DFT results

Within r²SCAN, VMoZn4 (space group F-43m, #216) is found to have a real part of the dielectric function at 633 nm of 20 and an imaginary permittivity ε″ at 633 nm of 27. Cs3Ce2BiSe6 (space group C2/m, #12) was studied in r2SCAN+rVV10, where its theoretical smallest direct gap equals 0.96 eV. ScRhPtAu (space group Pmmm, #47) was studied in r²SCAN, where its average volume per atom equals 16.0 Å³ per atom. Y2PdCuGa4 (space group Amm2, #38) was studied in r²SCAN, where its colour parameter L* equals 78, its redness (a*) equals 2, its CIELAB b* (+ yellow, − blue) equals 3 and its colour coordinate C* (CIELAB) equals 4. cobalt diphosphide (CoP2) (space group P2_1/c, #14) was studied in r²SCAN, where its CBM effective mass equals 1.20 mₑ. Within r²SCAN, Na4SeO5 (space group P-1, #2) is found to have a stiffness coefficient c45 of -5.6 GPa, a stiffness coefficient c46 of 2.0 GPa and a stiffness coefficient c56 of -3.9 GPa. Ag2RuF8 (space group C2/m, #12) was studied in r²SCAN, where its logarithmic volume derivative of the magnetic moment equals 0.20 and its B equals 32.2 GPa. TaMoPt2 (space group P4/mmm, #123) was studied in r²SCAN, where its density of states at the Fermi energy equals 0.88 per eV per atom. MnThSe3 (space group Cmcm, #63) was studied in r²SCAN, where its mean Mn spin magnetic moment including the spin polarization it induces equals 4.94 μB. Rb3Nd2TmTe6 (space group C2/m, #12) was studied in r2SCAN+rVV10, where its CBM effective mass equals 0.51 mₑ. Within r²SCAN, ZrIn (space group I4_1/amd, #141) is found to have a resistivity–mean free path product along the worst axis of 35.7 ×10⁻¹⁶ Ω m². Within r2SCAN+U+rVV10, Mn3In4Cl10 (space group I4/mmm, #139) is found to have an average Bader volume of Mn of 10.7 Å³, an average Bader volume of In of 30.6 Å³ and an average Bader volume of Cl of 28.5 Å³. FrRbTe2 (space group Pnma) was studied in r2SCAN+rVV10, where its minimum Te–Te interatomic distance equals 2.79 Å, its NN Rb–Te separation equals 3.70 Å and its NN Fr–Te separation equals 3.90 Å. BiPuO4 (space group I41/amd) was studied in r2SCAN+U, where its formation energy equals -2.34 eV atom⁻¹. SrHf4(PO4)6 (space group R-3, #148) was studied in HSE06, where its theoretical Eg equals 7.06 eV. hollandite KRu4O8 was studied in r²SCAN, where its NN Ru–O separation equals 1.91 Å and its NN K–O separation equals 2.92 Å. Ta5RhPt4 (space group P4/mmm) was studied in r²SCAN, where its electron occupation of the 5d subshell per tantalum atom equals 4.0, its Ta 5d-band center vs. EF (occupied states) equals -2.74 eV, its electron occupation of the 4d subshell per rhodium atom equals 8.2, its Rh 4d-band center vs. EF (occupied states) equals -3.19 eV, its electron occupation of the 5d subshell per platinum atom equals 8.8 and its Pt 5d-band center vs. EF (occupied states) equals -4.42 eV. Within r²SCAN, the Mössbauer hyperfine parameters of 99Ru in YZrRu6B4 (space group Pmmm, #47) is found to have a mean isomer shift δ with respect to metallic ruthenium of -0.16 mm/s. NiSnTe (space group Pmn2_1, #31) was studied in r²SCAN, where its 3d-projected local density of states at the Fermi level per eV per nickel atom equals 0.44, its 5s-projected local density of states at the Fermi level per eV per tin atom equals 0.084, its 5p-projected local density of states at the Fermi level per eV per tin atom equals 0.18, its 5s-projected local density of states at the Fermi level per eV per tellurium atom equals 0.031 and its 5p-projected local density of states at the Fermi level per eV per tellurium atom equals 0.34. BaSr2AlO (space group P4/mmm, #123) was studied in r2SCAN+rVV10, where its ⟨q_Bader⟩(Ba) equals 1.07 e, its ⟨q_Bader⟩(Sr) equals 1.29 e, its ⟨q_Bader⟩(Al) equals -2.11 e and its ⟨q_Bader⟩(O) equals -1.54 e. Mg2PtGe2 (space group C2/m, #12) was studied in r²SCAN, where its density of states at the Fermi energy equals 0.27 per eV per atom. Within r²SCAN, YTiGe4 (space group Amm2, #38) is found to have an average volume per atom of 18.7 Å³ per atom. La3PdAg (space group P-1, #2) was studied in r²SCAN, where its stiffness coefficient c11 equals 52.8 GPa, its stiffness coefficient c12 equals 29.8 GPa, its stiffness coefficient c13 equals 42.1 GPa, its stiffness coefficient c22 equals 52.7 GPa, its stiffness coefficient c23 equals 38.7 GPa and its stiffness coefficient c33 equals 73.7 GPa. Ba3AuGa (space group Fmmm, #69) was studied in r²SCAN, where its unscreened plasma energy of the conduction electrons equals 2.61 eV, its smallest principal Drude plasma energy ħω_p equals 1.73 eV, its lowest plasmon energy equals 8.62 eV, its LSPR quality factor −ε′/ε″ (λ = 633 nm) equals 0.10, its solar energy absorption of an opaque layer equals 47 % and its VLT (10 nm film) equals 38 %. Within r2SCAN+rVV10, Sr2ZnBiP (space group P21/m) is found to have an average volume per atom of 30.6 Å³ per atom. Within r²SCAN, La3YPd12 (space group P4/mmm, #123) is found to have an average volume per atom of 18.2 Å³ per atom. SrInTaO5 (space group C2/c, #15) was studied in r²SCAN, where its hole effective mass at 18° from the c* axis equals 1.6 mₑ, its hole mass 18° off the a-axis equals 3.9 mₑ and its effective hole mass parallel to b equals 7.5 mₑ. Ni15O28 (space group P-1) was studied in HSE06, where its maximum absolute local magnetic moment on Ni (atomic-sphere integration) equals 1.68 μB and its maximum absolute local magnetic moment on O (atomic-sphere integration) equals 0.14 μB. Within r²SCAN, Co2RhIr3 (space group R-3m, #166) is found to have a density of states at the Fermi energy of 1.09 per eV per atom. Within HSE06, rutile osmium dioxide is found to have a theoretical Eg of 0.00 eV. C15H14CoN2O4 (space group P-1, #2) was studied in r2SCAN+rVV10, where its ⟨q_Bader⟩(N) equals -1.32 e, its ⟨q_Bader⟩(H) equals 0.07 e, its ⟨q_Bader⟩(Co) equals 1.42 e, its ⟨q_Bader⟩(C) equals 0.36 e and its ⟨q_Bader⟩(O) equals -1.27 e. Li3MnCr2S6 (space group C2/m) was studied in r²SCAN, where its formation energy equals -1.23 eV atom⁻¹.